Simulation summary

formula	symmetry	case	method	remark	result
ZB GaAs	-	vacancy–O complex (Vac(As)–O(As)), net spin 0 μB at charge 0 and 1 μB at charge -1	r2SCAN	one charge is never the lowest (negative U); the same atoms are lower as another defect; such values missed their lab check	reorganisation energy λ for q = 0, starting at the q = -1 equilibrium geometry 0.32 eV; S (q = 0, from the q = -1 geometry) 25; ħΩ (charge 0, 0/-1 configuration coordinate) 12 meV; reorganisation energy λ for q = -1, starting at the q = 0 equilibrium geometry 0.30 eV; S (q = -1, from the q = 0 geometry) 23; ħΩ (charge -1, 0/-1 configuration coordinate) 13 meV
dicobalt hexacarbonyl tert-butylacetylene adsorbed on amorphous HfO2 with 6.7 F per nm²	-	coverage 0.84 per nm², intact	r²SCAN+rVV10	one small patch, and a learned potential made the glass; the surface is metastable, as it has a lower form	Bader charge on the adsorbate (net, positive for electron loss) 0.00 e; vacuum level shift ΔE_vac due to adsorption -0.58 eV
β-phase Si3N4(0001) with 6.0 NH2 and 6.0 NH per nm² and 5.3 HF per nm² adsorbed on it	-	1.50 nm² cell	r²SCAN+rVV10	-	N_broken (back bonds, per cell) 0
wurtzite AlN	#186	Ca–Ca complex (Ca(Al)–Ca(Al)), charge 0, spin 1, about C1 symmetry, nucleus: Al with 4 N at 1.85 to 1.95 Å, 4.93 Å from the atom with the most spin	HSE06	-	aluminum-27 nuclear quadrupole coupling eQV_zz/h 9.94 MHz; nuclear quadrupole coupling asymmetry η 0.43; Voronoi spin population of the atom -0.001 electrons; PAW-sphere s spin population of the atom -0.002 electrons; p contribution to the site's PAW-sphere spin magnetisation -0.005 electrons; d-orbital spin population in the atom's PAW sphere 0.003 electrons
GaF2(H2O)-NHGa(OH)2(H2O) + H2O2(aq) Ga-N bond-cleavage step without O-O scission, on a cluster model of GaN	-	3 further explicit waters, etchant at 1 mol/L, a path on which the metal first binds the new group	r²SCAN-D4/SMD//B3LYP-D4	this method missed its lab check; the metal has fewer neighbors than in many solids, so may react far more easily than its film; the metal may hold too few waters; ωB97M-V's barriers on metals are below measured ones; forms with a further bridge, which can be much lower, were left out	maximum Gibbs energy rise from the reactants or any minimum to a later transition state at 25 °C 74.7 kJ mol⁻¹; log₁₀(k_TST/s⁻¹) per bond (25 °C, [etchant] = 1 M) -0.3
wurtzite GaN	-	P–Cd complex (P(N)–Cd(Ga)), charge 0, spin 1/2, about Cs symmetry, nucleus: Ga with 4 N at 1.93 to 1.95 Å, 4.91 Å from the atom with the most spin, mean of 2 alike	r²SCAN on HSE06 geometries	the isotropic part lacks core polarization; in a test radical the isotropic part was over 25% off the all-electron value	Fermi contact term for ⁶⁹Ga 8.77 MHz; anisotropic part (A∥ − a_iso)/2 of the ⁶⁹Ga hyperfine interaction 2.33 MHz
ordered Hf0.5Zr0.5O2	#7	Ti replacing Hf (Ti(Hf)), net spin 1 μB at charge +1 and 0 μB at charge 0	HSE06 + one-dimensional multiphonon theory	the same atoms are lower as another defect; the host also self-traps holes; from an extrapolated curve; such values missed their lab check badly, and real capture can be far faster	σp (direct multiphonon, 300 K, q = 0) 2.9e-15 cm²; σp (direct multiphonon, 150 K, q = 0) 1.6e-15 cm²; σp (direct multiphonon, 450 K, q = 0) 4.1e-15 cm²; hole trapping coefficient at 300 K via direct multiphonon emission, trap charge state 0 prior to capture 2.1e-08 cm³/s; activation energy of the hole capture cross section near 300 K for charge state 0 0.03 eV
Au	Fm-3m	In on Au's site at the 1/2⟨110⟩ 60° dislocation, Burgers vector 1/2⟨110⟩, line along ⟨110⟩, glide plane (111), one defect per 8.7 Å of line	PBEsol	-	nearest-neighbor distance of In at the dislocation core 2.82 Å; Löwdin charge on In at the dislocation core -1.00 e; distance from the dislocation core center to the most stable site 5.2 Å; Voronoi excess volume of its most favourable core site before segregation 4.1 %
reaction Zr(CH3O)(MeCp)2* → Zr(CH3O)(MeCp)* + (MeCp)* on Al-terminated D023-ZrAl3(110)	-	-	harmonic transition-state theory on r²SCAN+rVV10//rev-vdW-DF2	the same calculation in rev-vdW-DF2 missed its lab check on barriers; the barrier may be far too high, as the path may not begin at the reactant's lowest pose; no saddle was found on the path	log10 of the rate constant of the forward reaction in s⁻¹ at 200 °C 8.2; log10 of the rate constant of the forward reaction in s⁻¹ at 300 °C 9.3; log10 of the rate constant of the forward reaction in s⁻¹ at 400 °C 10.1; base-10 logarithm of the per-site reverse rate constant in s⁻¹ at 300 °C and unit coverages 5.5
Al(CH3CH(CH2)CH3)3* + NiCl2* → Al(CH3CH(CH2)CH3)3Cl* + NiCl* on the Al-terminated Ni2Al3(10-11) surface	-	-	rev-vdW-DF2	this method puts whole depositions too far uphill	energy of reaction with all species adsorbed separately -0.06 eV
gaseous NbF5(py)	-	name: pentafluoro(pyridine)niobium	B2GP-PLYP-D3(BJ)//ωB97X-D3(BJ)	not checked against measurements	vertical ionisation energy (VIE) 10.70 eV; adiabatic ionization energy 10.32 eV; vertical first electron affinity 0.58 eV; EA (adiabatic) 1.24 eV; negative-ion vertical detachment energy 1.87 eV
Si vacancy near the SiO2/Si(001) interface (model 3)	-	2.1 Å into the Si from interface 1, at a site bonded to 4 Si	HISS	one site in one model; the defect moves or rebonds away from this site; includes a wider rearrangement of the stack; its rebonding leaves an atom further out short of a bond; the same calculation in HSE06 missed its lab check	effective U for charge state +1 0.79 eV; effective U for charge state 0 0.12 eV; effective U for charge state -1 1.07 eV
amorphous indium-gallium oxide (1:2 In:Ga)	-	In atom (with a share of the trapped electrons; neighbours O at 2.11, 2.22, 2.31 and 2.45 Å; nearest metal Ga at 2.69 Å; 3.39 Å from the defect) at interstitial H (charge -1; as a hydroxyl; nearest metals Ga at 2.4 Å, Ga at 2.5 Å, Ga at 2.7 Å, Ga at 2.8 Å and In at 3.2 Å)	r2SCAN	such values missed their lab check, which had only other elements; a learned potential made the glass; it may ionize in a larger cell; metals trap two of the electrons, and in HSE06 such forms are almost never as stable as charge +1	quadrupole coupling constant C_Q of ¹¹⁵In -424 MHz; asymmetry parameter of the nuclear quadrupole interaction 0.17
Ir(acac)3(ad) → Ir(acac)2(ad) + acac(ad) at the iridium (100) surface	-	acac: acetylacetonate	rev-vdW-DF2	this method missed its lab check; DFT didn't follow the whole path	activation energy from the adsorbed reactant 1.66 eV; transition-state level on the energy profile, with the gas-phase reactant as zero -1.46 eV
diffusion of the interstitial F along the coincidence interface of tetragonal WSi2(110) with Ti-terminated TiN(111)	-	matched at 4:9 surface cells, rotated by 0.2°, TiN strained by 1.2% and 0.4%	PBEsol	the same calculation in r2SCAN missed its lab check; an idealized interface	barrier height for diffusive migration along [-111] 1.49 eV; migration activation energy in-plane, at right angles to [-111] 1.49 eV; minimum migration barrier over directions, relative to the bulk value 1.20 eV; migration barrier in the easiest direction minus the bulk's, plus the segregation energy -3.13 eV
rutile TiO2 with 2 Y for Ti and 1 O vacancy in 8 formula units	-	lowest arrangement found, (101) film clamped to the lattice of SnO2, space group P1, the ideal rutile cell's axes	r²SCAN+rVV10	not checked against measurements; the film keeps a shear from its dopants' order; undoped rutile TiO2 comes out much too soft; includes local shifts around the defects	ionic dipole moment per unit volume from formal charges 10.3 μC/cm2
CoSi2	-	(597) facet, fluorite structure, unreconstructed, terrace ending in a whole Si-Co-Si layer, vicinal to (111), third lowest-energy edge termination in PBEsol at midway chemical potentials, whose least coordinated atom is Co with 4 neighbours, with 1 fewer Si atom per period than the crystal and its terraces would have	r²SCAN+rVV10 on rescaled PBEsol geometries	not checked against measurements	surface energy (chemical potentials midway between the pure elements' limits) 2.31 J/m²
gas-phase reaction Hf(CH3O)(MeCp)2(CH3) + HOSiH2OSiH2OH → Hf(OSiH2OSiH2OH)(CH3O)(MeCp)(CH3) + MeCpH	-	path: direct proton transfer from the second OH; second reactant: a molecular model of a pair of neighbouring silanols; surface modeled: silica; MeCpH: 1-methylcyclopentadiene	ωB97M-V//ωB97X-D3(BJ)	not checked against measurements; part of the path wasn't followed, so the barrier may be higher	TS enthalpy at 298 K relative to separated reactants (singlet pathway, step 1 of 2) 30.1 kJ mol⁻¹
amorphous mixed oxide of indium, gallium and zinc in the atomic proportions 3:2:1	-	O atom (bonded to 2 In and 1 Ga; 3.30 Å from the defect) at an O vacancy (charge 0; the missing O was bonded to 2 In and 1 Ga; nearest metals In at 1.7 Å, In at 1.9 Å, Ga at 2.6 Å, Ga at 3.1 Å and Ga at 3.4 Å)	HSE06 on r²SCAN geometries	such values missed their lab check; a learned potential made the glass	C_Q (e²qQ/h) of ¹⁷O 4.68 MHz
amorphous In-Ga oxide (In:Ga = 1:1)	-	Ga atom (bonded to 4 O; 3.55 Å from the defect) at an O vacancy (charge +2; the missing O was bonded to 1 In and 2 Ga; nearest metals Ga at 2.2 Å, Ga at 2.3 Å, In at 2.5 Å, Ga at 2.8 Å and Ga at 3.6 Å)	r2SCAN	not checked against measurements; a learned potential made the glass; without the cell's charged background, about 0.2 eV higher per unit of positive charge; with the core hole its sign may differ	Ga 1s XPS binding energy shift (initial-state approximation) referenced to the mean of all Ga sites in the defect-free film 0.10 eV; initial-state Ga 1s core-level shift (CLS) from the same atom's binding energy in the pristine structure 0.08 eV
bond scission in SiH3N(CH3)2* to give N(CH3)2* and SiH3* on Si-terminated NbSi2(10-12) with a pre-existing I adlayer of 5.2 atoms per nm²	-	1.53 nm² cell	RPBE//rev-vdW-DF2	the layer rearranges into a higher form than its reference, and a lower one may exist; it binds differently on the clean surface; further bonds break past the saddle	change in transition-state energy from the clean surface, with both energies relative to the gas 2.49 eV
the gas-phase ion-pair formation e⁻ + BCl2(iPr-amd) → BCl(iPr-amd)⁺ + Cl⁻ + e⁻	-	iPr-amd: N,N'-diisopropylacetamidinato	B2GP-PLYP-D3(BJ)//ωB97X-D3(BJ)	not checked against measurements	0 K thermochemical limit for the reaction 6.12 eV
NbN	P-6m2	Ta migration by the vacancy mechanism, on Nb's site, paired with a vacancy of Nb	PBEsol on r²SCAN geometries	the same calculation in r2SCAN missed its lab check	activation energy for diffusion with a frozen-in vacancy concentration 3.18 eV
V_As–F complex near the Al2O3/cation-terminated In0.5Ga0.5As(001) interface	-	2.0 Å into the In0.5Ga0.5As from interface 1, the upper cation-terminated (001) face of In0.5Ga0.5As against Al2O3	HISS	one site in one model; the same calculation in HSE06 missed its lab check	+2/0 trap level above the In0.5Ga0.5As valence band edge 0.35 eV